Zr2Ta2NbRu [C2/m, monoclinic] was studied in PET-OMat-S (machine-learned potential), where its atomic volume equals 19 Å^3/atom.

Within LDA, LiFeO2 [I4_1/amd, tetragonal] (++−− spin pattern) is found to have a net magnetic moment μ of 0.0 μ_B/atom.

SiP2O6F2 [P-3, trigonal] (biaxial ε∥ = -1.5%, (0001) plane) was studied in r2SCAN+D3(BJ), where its electron effective mass m* equals 0.54 mₑ.

Mg2SnS2Te [P3m1, trigonal] was studied in HSE, where its computed band gap equals 0.9 eV.

Ti2TaAl3 [Cmmm, orthorhombic] was studied in HSE, where its electronic density of states near the Fermi level (within about 0.2 eV) equals 0.451 states/eV per atom.

Within PET-OMat-S (machine-learned potential), gupeiite (Fe3Si) (+1.2% [001] uniaxial strain) is found to have an energy relative to the unstrained structure of 0.625 meV/atom and a uniaxial tensile stress (negative in compression) of 1.591 GPa.

Within PBEsol+D3(BJ), Ga3Se2S [P3m1, trigonal] (biaxial ε∥ = +1.5%, (0001) plane) is found to have a mh* (harmonic average over directions) of 0.169 mₑ, an energy relative to the unstrained structure of 3.532 meV/atom and a mean in-plane stress σ∥ (positive = tensile) of 1.780 GPa.

BaRu2Ge2 [Fddd, orthorhombic] (at p = 6 GPa) was studied in r²SCAN, where its electronic density of states near the Fermi level (within about 0.2 eV) equals 0.256 states/eV per atom.